Simulation summary

r2SCAN+rVV10 gives CuIrTe4 (copper iridium telluride) (P2/m, no. 10) a shear elastic modulus of 32 GPa and an elastic modulus of 84 GPa.
DFT (r2SCAN) predicts that Pt3In3Ge4 (platinum indium germanide) (Im-3m, no. 229) has a shear elastic modulus of 48 GPa and an elastic modulus of 127 GPa.
DFT (r2SCAN) gives CsHf6N12RbSc4 (P2/m, no. 10) a shear elastic modulus of 108 GPa and an elastic modulus of 268 GPa.
DFT (r2SCAN) predicts that Be7HgPo6Te2 (C2) has a shear elastic modulus of 31 GPa and an elastic modulus of 77 GPa.
r2SCAN+rVV10 gives Cu2Cd2Zn5GeS10 (Pmm2) a shear elastic modulus of 29 GPa and an elastic modulus of 78 GPa.
r2SCAN+rVV10 predicts that O5SeSn (C2/c, no. 15) has a shear elastic modulus of 29 GPa and an elastic modulus of 76 GPa.
r2SCAN+U+rVV10 predicts that Fe5H9O49PbS12 (P1, no. 1) has a shear elastic modulus of 21 GPa and an elastic modulus of 50 GPa.
DFT (r2SCAN) gives CsPd3Se3 (cesium palladium selenide) (Fmmm, no. 69) a shear elastic modulus of 8 GPa and an elastic modulus of 21 GPa.
DFT (r2SCAN) predicts that Hf5TaC6 (C2/m) has a shear elastic modulus of 211 GPa and an elastic modulus of 498 GPa.
r2SCAN+rVV10 predicts that Ge4S3Se (P-1, no. 2) has a shear elastic modulus of 22 GPa and an elastic modulus of 54 GPa.
r2SCAN+rVV10 gives CsRbBeSiTe4 (C2) a shear elastic modulus of 7 GPa and an elastic modulus of 18 GPa.
DFT (r2SCAN) predicts that Chevrel-phase Mo3Te4 has a shear elastic modulus of 15 GPa and an elastic modulus of 39 GPa.
DFT (r2SCAN) gives WAs2 (tungsten arsenide) (C2/m, no. 12) a shear elastic modulus of 95 GPa and an elastic modulus of 238 GPa.
r2SCAN+rVV10 gives GeLa4S3 (I4/mmm, no. 139) a shear elastic modulus of 45 GPa and an elastic modulus of 112 GPa.
DFT (r2SCAN) gives ScZr3N4 (Pm-3m) a shear elastic modulus of 172 GPa and an elastic modulus of 420 GPa.
DFT (r2SCAN) gives Fe2P-type Pt2Ge (P-62m) a shear elastic modulus of 36 GPa and an elastic modulus of 101 GPa.